Simulation summary

NbLi2F6 (P-31m, trigonal), (11-20) surface plane, 9.9 Å film | r2SCAN+rVV10 | work function: 4.4 eV
RaMg2S3 (Immm), (010) surface, 13.0 Å film | r2SCAN | γ_surf: 0.5 J/m^2
Ta13W3 (Amm2), neutral Ta vacancy (site 3 of 7), 32-atom cell | HSE06 | DOS near E_F (about ±0.4 eV): 0.869 states/eV per atom
C14 Cr2Ti, (10-10) surface plane, 4.2 Å film | HSE06 | work function: 3.9 eV
W2InScO8 (P-3m1, trigonal) | PBEsol | Voigt–Reuss–Hill shear modulus: 17.40 GPa | Young's modulus (Voigt–Reuss–Hill average): 45.15 GPa | second-order elastic constant C11: 90.16 GPa | second-order elastic constant C12: 44.26 GPa
ZnCu14Au (Amm2, orthorhombic) | BEEF-vdW | DOS near E_F (about ±0.4 eV): 0.286 states/eV per atom
BiNi2SbP2 (P21, monoclinic) | PBEsol | DOS near E_F (about ±0.4 eV): 0.425 states/eV per atom
AuCu8 (I4/mmm) | HSE06 (remark: doubtful: it includes the strain energy of another functional's geometry) | E_f: 0.0 eV atom⁻¹
β-Cr2N (P-31m), W substituting for Cr, 1 in 18 | SCAN (remark: doubtful: it includes the strain energy of another functional's geometry) | ΔE_sub: 0.6 eV
hexagonal YSi2, germanium-on-silicon substitution (GeSi), 1 in 16 | r2SCAN | lattice parameter a: 4.095 Å | lattice parameter c: 3.983 Å | average nearest-neighbor distance at the 3-coordinate dopant site: 2.431 Å | relative change in volume per atom: 0.772 %
K2MoO3S (C2/m), neutral Mo interstitial, 28-atom cell | r2SCAN | M_tot per cell: 2 Bohr magnetons
Al5ZnS8 (I-4m2, tetragonal), neutral sulfur monovacancy (VS) (next to 3 Al and 1 Zn), 28-atom cell | PBEsol | DOS near E_F (about ±0.4 eV): 0.202 states/eV per atom
GdLa2O3 (P-3m1), (10-10) surface, 9.2 Å film | HSE06 (remark: doubtful: the result may have an error that comes from the set-up or the analysis) | highest spin moment of any atom: 6.997 Bohr magnetons
NiHfGe (F-43m, cubic), (110) surface plane, 12.3 Å film | PBEsol | ionisation energy: 4.1 eV
AlMoWTi (F-43m, cubic), (110) surface plane, 8.8 Å film | LDA | work function: 4.8 eV
GaAuZr (P-6m2, hexagonal), (11-20) surface plane, 6.5 Å film | PBEsol | γ_surf: 1.8 J/m^2
ordered Cs0.2Rb0.8F (C2/m, monoclinic), (010) surface plane, 6.0 Å film | MACE-MPA-0 (machine-learned potential) | γ_surf: 0.4 J/m^2
ZnTiO3 (P-1), (110) surface, 11.7 Å film | HSE06 | electron affinity χ: 2.4 eV
ScNi2Al3 (P63/mmc), Cu substituting for Ni, 1 in 16 | LDA (remark: doubtful: it includes the strain energy of another functional's geometry) | ΔE_sub: 1.0 eV
Sn2Ti2NbS10 (C2/m, monoclinic) | rVV10 (remark: without LO-TO splitting) | highest Γ-point phonon frequency: 356 1/cm
GaZnCuSe3 (Cm, monoclinic), (010) surface plane, 7.9 Å film | HSE06 | electron affinity χ: 3.6 eV
Mn2Cr3AlS8 (R-3m), neutral Mn vacancy, 28-atom cell | r2SCAN | average outward displacement of the defect's nearest neighbors: 0.019 Å | maximum host-atom displacement: 0.043 Å
SnZnPAs (I212121, orthorhombic), beryllium-on-zinc substitution (BeZn), 1 in 8 | r2SCAN | lattice parameter a: 5.715 Å | cell length b: 5.736 Å | lattice parameter c: 11.49 Å | average nearest-neighbor distance at the 4-coordinate dopant site: 2.278 Å | relative change in volume per atom: -1.539 %
Sn4Ni3Pt2 (P3m1, trigonal), neutral nickel monovacancy (VNi) (next to 2 Pt and 6 Sn), 36-atom cell | PBEsol+DMFT | maximum long-time d-shell magnetic moment in the paramagnetic phase: 0.072 Bohr magnetons | instantaneous d-shell moment (maximum over sites): 0.989 Bohr magnetons